Simulation summary

the relaxation of a second structure type (r²SCAN) gives NiCeSb in F-43m a calculated change of the functional's gap to the ZrBeSi-type form of 0.00 eV and a change of volume to the ZrBeSi-type form of 0.0 %. DFT (r2SCAN) predicts that Ga3VO7 in R3m has a net magnetic moment of 0.00 μB per atom. AFQMC on the volume (against r²SCAN) predicts that chalcopyrite CuBSe2 in I-42d has a correction by AFQMC to the volume of -0.8 %. DFT (r2SCAN) gives Cu5O10As2 in P-1 a largest atomic moment of 0.64 μB, a magnetisation of 0.00 T and a lead of parallel spins over the best other order of -13 meV per magnetic atom. hybrid DFT (HSE06) predicts that Ca3P14 in P2_1/c has a calculated band gap of 2.13 eV. derived from the RPA on formation and cohesion (on r²SCAN's orbitals) predicts that SnTl2F6 in P-3m1 has a formation energy per F atom by the RPA of -3.59 eV. DFT (r2SCAN) gives a (11-20) slab of Co4FeTh in P-6m2 a surface energy of 1.86 J/m². derived from G0W0@HSE06 gives RaMo2TeO9 in P21 a widening of HSE06's gap by G0W0 of 1.03 eV.